DFT-HSE06 predicts that tetragonal BaSrCu2O4 in P4/mmm has a largest magnitude of the magnetisation integrated over one Cu-centred atomic sphere of 0.64 μB. DFT-r2SCAN predicts that Sr5Ca7 in Pmm2 has an electron count per formula unit in the interstitial region of 0.35. DFT-r2SCAN predicts that orthorhombic CaYGa in Pnma has an elastic stiffness constant C11 of 23.7 GPa, an elastic stiffness constant C12 of 31.5 GPa, an elastic stiffness constant C13 of 32.8 GPa, an elastic stiffness constant C22 of 88.8 GPa, an elastic stiffness constant C23 of 39.3 GPa and an elastic stiffness constant C33 of 81.2 GPa. DFT-r2SCAN gives tetragonal HfTiSb in P4/nmm a Hf 5d partial density of states at the Fermi level per eV per Hf atom of 0.68, a Ti 3d partial density of states at the Fermi level per eV per Ti atom of 0.99, a Sb 5s partial density of states at the Fermi level per eV per Sb atom of 0.006 and a Sb 5p partial density of states at the Fermi level per eV per Sb atom of 0.044. DFT-r2SCAN gives Sc2Ni3Rh3 in Pmmm a Drude plasma energy ħΩ_p of 4.37 eV, a root-mean-square Fermi velocity of 3.59 ×10⁵ m/s, a bulk resistivity × electron mean free path of 10.2 ×10⁻¹⁶ Ω m², a smallest principal plasma frequency of 3.98 eV, a maximum plasma frequency of 4.58 eV and a ρλ along the most favorable axis of 9.14 ×10⁻¹⁶ Ω m². DFT-r2SCAN gives tetragonal Y2CoNiB2N2 in P-4m2 (remark: metallic, and in good metals electrons carry most of the heat) an electronic thermal conductivity from the Wiedemann–Franz law at 300 K of 26 W/m·K, a K/μ of 1.74, a compressional wave velocity of 7.46 km/s, a transverse sound velocity of 4.25 km/s, an average acoustic velocity of 4.73 km/s, a Debye temperature TD of 628 K and a κL,min of 1.8 W/m·K. DFT-r2SCAN gives orthorhombic AuZnAl in Fddd an intensity reflection coefficient at 450 nm of 56 %, an intensity reflection coefficient at 550 nm of 85 %, an intensity reflection coefficient at 633 nm of 88 % and an intensity reflection coefficient at 650 nm of 88 %. r2SCAN+rVV10 predicts that monoclinic C6H6N2O2 in P2_1/c has a calculated band gap of 1.86 eV. DFT-r2SCAN predicts that rhombohedral NaLi2CuF6 in R3 has a conduction-band effective mass parallel to the ab plane of 21 mₑ and an effective mass of electrons along the crystallographic c axis of 25 mₑ. r2SCAN+rVV10 predicts that rhombohedral AgSn2Se3S in R-3m has a closest Ag–S contact distance of 2.42 angstrom, a closest Ag–Se contact distance of 2.61 angstrom, a closest Sn–S contact distance of 2.66 angstrom and a closest Sn–Se contact distance of 2.76 angstrom. DFT-r2SCAN gives CrCoRh2 in I4/mmm a shear modulus of elasticity of 112 GPa, an E of 282 GPa, a Poisson's coefficient ν of 0.26, a D_calc of 9.99 g/cm^3, an inverse volume compressibility of 193 GPa and an A^U of 0.78. DFT-r2SCAN predicts that Co3Ga2Ge in Cmmm has an elastic stiffness constant C44 of 93.4 GPa, an elastic stiffness constant C55 of 93.8 GPa and an elastic stiffness constant C66 of 61.0 GPa.